DFT results

r2SCAN+rVV10 with HSE06 band edges run on RbCaF3(110) with a HfGeTe4(010) overlayer finished: valence offset (film less substrate) = 4.90 eV, conduction offset (film less substrate) = -3.17 eV
r2SCAN+rVV10 with HSE06 band edges run on P-4m2 AlGaAs2(100) [zincblende (110)] on R-3m NaInS2(10-14) finished: valence offset (film less substrate) = 2.34 eV, conduction offset (film less substrate) = 1.29 eV
r2SCAN+rVV10 with HSE06 band edges run on Rb2SnCl6(111) with a MgI2(0001) overlayer finished: valence offset (film less substrate) = 1.28 eV, conduction offset (film less substrate) = 1.64 eV
r2SCAN+rVV10 with HSE06 band edges run on P63/mmc MoSe2(0001) on R-3m MgAl2Se4(0001) finished: valence offset (film less substrate) = 0.0230 eV, conduction offset (film less substrate) = -0.534 eV
r2SCAN+rVV10 with HSE06 band edges run on Cs2S3(010) with an InNbO4(110) overlayer finished: valence offset (film less substrate) = -3.36 eV, conduction offset (film less substrate) = -0.903 eV
r2SCAN+rVV10 with HSE06 band edges run on CaWO4(112) with a ThS2(001) overlayer finished: valence offset (film less substrate) = 3.41 eV, conduction offset (film less substrate) = -0.524 eV
r2SCAN+rVV10 with HSE06 band edges run on TiO2(100) [P4_2/mnm] with a RuSi(100) overlayer finished: valence offset (film less substrate) = 2.69 eV, conduction offset (film less substrate) = 0.0161 eV
r2SCAN+rVV10 with HSE06 band edges run on YScO3(001) with an InGaSb2(100) [zincblende (110)] overlayer, coincidence cell 2 finished: valence offset (film less substrate) = 3.42 eV, conduction offset (film less substrate) = -2.77 eV
r2SCAN+rVV10 with HSE06 band edges run on GaAs(111)B with a TlSe(100) overlayer finished: valence offset (film less substrate) = -0.279 eV, conduction offset (film less substrate) = -1.06 eV
r2SCAN+rVV10 with HSE06 band edges run on hexagonal MoS2(0001) with a CaGa4O7(100) overlayer finished: valence offset (film less substrate) = -1.43 eV, conduction offset (film less substrate) = 1.61 eV
r2SCAN+rVV10 with HSE06 band edges run on Cu2GeS3(010) with a Si(110) overlayer finished: valence offset (film less substrate) = 0.249 eV, conduction offset (film less substrate) = 0.135 eV
r2SCAN+rVV10 with HSE06 band edges run on P63mc InN(10-10) on F-43m AlP(100) finished: valence offset (film less substrate) = -0.437 eV, conduction offset (film less substrate) = -2.02 eV
r2SCAN+rVV10 with HSE06 band edges run on R-3 CrBr3(0001) on P63/mmc MoS2(0001) finished: valence offset (film less substrate) = -1.77 eV, conduction offset (film less substrate) = -0.219 eV
r2SCAN+rVV10 with HSE06 band edges run on F-43m BN(110) on Fm-3m SrO(100), fit 2 finished: valence offset (film less substrate) = 1.22 eV, conduction offset (film less substrate) = 2.24 eV
r2SCAN+rVV10 with HSE06 band edges run on MoSe2(0001) with a Cu3TaSe4(110) overlayer finished: valence offset (film less substrate) = 0.489 eV, conduction offset (film less substrate) = 1.48 eV
r2SCAN+rVV10 with HSE06 band edges run on SiO2(110) [I-42d] with a Ba4As2O(001) overlayer finished: valence offset (film less substrate) = 5.98 eV, conduction offset (film less substrate) = -0.716 eV